Q: What does PBEsol give for Hf2SnSiO8 [I-4m2]?
A: The lattice constant a is 6.681 Å and the lattice constant c is 6.361 Å.

Q: What does PBE give for a substitutional Si impurity at the P site (site 2 of 2) in monoclinic Al₄P₂AsSb [No. 6] (8.33% Si doping)?
A: The lattice constant a is 7.054 Å, the lattice constant b is 4.027 Å, the lattice constant c is 7.093 Å, the mean distance from the doped site to its 4 nearest neighbours is 2.440 Å and the change in volume per atom is 0.294 %.

Q: What does r2SCAN give for orthorhombic TiTaAl₆ [No. 65]?
A: The lattice constant a is 5.409 Å, the lattice constant b is 8.549 Å and the lattice constant c is 5.408 Å.

Task: estimate the PBEsol result for a (100)-oriented film of NaGa₄ (~8 Å thick).
Answer: lattice constant a 4.212 Å, lattice constant b 11.22 Å, mean distance to the nearest neighbour 2.690 Å and height between the outermost atoms 6.660 Å